Simulation summary

At the hybrid DFT (HSE06) level, Zn substituting for Ge (site 1 of 2) in HfCo4Ge6 [I-42m] (1 in 18) shows a substitutional energy of -0.11 eV.

According to DFT (LDA), a (110) surface slab of CuPt2Co (about 8 Å thick, with Ir for the outermost Co) has a computed band gap of 0.00 eV.

According to BLYP, Ru5NbTi4 [P4/mmm] (remark: doubtful: it includes the strain energy of another functional's geometry) has a formation energy from the elements of -0.65 eV/atom.

According to DFT (r2SCAN), SrGeSe3(001) surface [C2/m] (14.1 Å film) has a ⟨dNN⟩ of 2.496 Å, a height difference between the highest and lowest nuclei in the film of 12.28 Å and a minimum interatomic distance of 2.288 Å.

At the r²SCAN+SOC level, AlPtCa(010) surface [Pbcm] (7.5 Å film) (remark: doubtful) shows a mean density of states in a window of roughly ±0.2 eV centred on EF of 0.443 states/eV per atom.

According to OFR2, Al5Ni2Co2Rh [P4/mmm] has a mean density of states in a window of roughly ±0.2 eV centred on EF of 0.425 states/eV per atom, a spin polarization P close to the Fermi level of 5.79 % and a maximum spin magnetic moment on a single atom of 0.419 μB.

According to DFT (r2SCAN), a Sn(Cd)^0 center in Sn3CdO4 [P2_1/m] (32-atom cell, from the pure elements) (remark: doubtful: it includes the strain energy of another functional's geometry) has an E_f of -1.23 eV.

At the OFR2 level, Pd4Pt4Fe [I4/mmm] (remark: doubtful: it includes the strain energy of another functional's geometry) shows a formation energy from the elements of -0.10 eV/atom.

At the hybrid DFT (HSE06) level, a v(C)^0 center (site 3 of 3) in TiHf5C6 [P-3m1] (36-atom cell, from the pure elements) (remark: doubtful: it includes the strain energy of another functional's geometry) shows an E_f of 0.89 eV.

At the BEEF-vdW level, the (001) surface of LaAlGe2 [Cmcm] (4.7 Å film) (remark: doubtful) shows a mean density of states in a window of roughly ±0.2 eV centred on EF of 0.431 states/eV per atom.

According to DFT (PBEsol), a Pd(Ru) center (next to 3 Ga, 5 Nb and 6 Ru) in GaRu4Nb3 [R-3m] (6.25% Pd) has a mean density of states in a window of roughly ±0.4 eV centred on EF of 0.699 states/eV per atom.

At the DFT (r2SCAN) level, a Sc(Mg) center in Mo3MgS4 [P-1] (1 in 4) shows a substitutional energy of -0.49 eV.